First-principles data

r²SCAN predicts that Ca3Zn2Ga intermetallic in P4/mmm has an optical reflectivity R at 450 nm of 58 %, an optical reflectivity R at 550 nm of 54 %, an optical reflectivity R at 633 nm of 55 % and an optical reflectivity R at 650 nm of 57 %.

r2SCAN+rVV10 gives the nickel gallium telluride Ni5GaTe2 in I4/mmm an optical reflectivity R at 450 nm of 59 %, an optical reflectivity R at 550 nm of 63 %, an optical reflectivity R at 633 nm of 62 % and an optical reflectivity R at 650 nm of 62 %.